Simulation summary

monoclinic HfO2 [P21/c, #14], complex of titanium on the hafnium site and barium on the hafnium site, charge -1, spin 1/2, about C1 symmetry, nucleus: Hf with 7 O at 2.04 to 2.20 Å, 2.15 Å from the atom with the most spin | hybrid DFT (HSE06) (remark: this charge is never the stable one; the isotropic part lacks core polarization) | principal ¹⁷⁷Hf hyperfine value (smallest in size) -10.5 MHz | principal ¹⁷⁷Hf hyperfine value (middle in size) -10.7 MHz | principal ¹⁷⁷Hf hyperfine value (largest in size) -12.4 MHz